formula, space group, case, theory, remark, result
TaMo2ReSe8, Pmm2, -, r²SCAN+D3(BJ), -, length of lattice vector a 3.363 Å; b-axis lattice constant 12.66 Å; lattice constant c 5.784 Å; density ρ 8.029 g/cc; avg. NN distance rNN 2.525 Å; mean separation ⟨d⟩ between molybdenum and its 6 closest neighbors 2.537 Å
Sc5C, "R-3m, #166", "O substituting for C (OC), substituted fraction x = 1/4", LDA, doubtful: it includes the strain energy of another functional's geometry, energy of substitution -5.97 eV